Computed values

Be4Si2CN4 (space group I-4m2) / DD-r2SCANH / DD-r²SCANH direct–fundamental gap difference Eg,dir − Eg: 0.15 eV
Cs2GeCl2F2 (space group Fmm2, orthorhombic) / DD-r2SCANH with spin-orbit coupling / DD-r²SCANH direct–fundamental gap difference Eg,dir − Eg: 0.07 eV